{"formula": "ordered BaZr0.5Ti0.5O3", "sg": "Fm-3m", "xc": "r2SCAN meta-GGA", "CBM effective mass [m₀]": 0.76}
{"formula": "C14H18Br2N2", "sg": "P1", "xc": "r2SCAN+rVV10", "CBM effective mass [m₀]": 3.10}
{"formula": "K3La2DyTe6", "sg": "C2/m", "xc": "r2SCAN+rVV10", "CBM effective mass [m₀]": 0.56}
{"formula": "TlLaSe2", "sg": "P6_3/mmc", "xc": "r2SCAN+rVV10", "CBM effective mass [m₀]": 1.20}
{"formula": "MnGaAlSe4", "sg": "I-4", "xc": "r2SCAN+rVV10", "CBM effective mass [m₀]": 1.10}
{"formula": "CuInSb2S5", "sg": "Cmc2_1", "xc": "r2SCAN meta-GGA", "CBM effective mass [m₀]": 0.30}
{"formula": "vacancy-ordered double perovskite rubidium hexabromoplatinate", "sg": "Fm-3m", "xc": "r2SCAN+rVV10", "CBM effective mass [m₀]": 0.49}
{"formula": "ZnMnIn2F6", "sg": "Fm-3m", "xc": "r2SCAN+U", "CBM effective mass [m₀]": 0.49}